Calculated properties

When NbNaKCl2Br4 in Cm, No. 8 (1:1 superlattice) is calculated with r2SCAN meta-GGA, the average distance between K and its 11 nearest neighbours is 3.592 Å and the average distance between Na and its 11 nearest neighbours is 3.568 Å.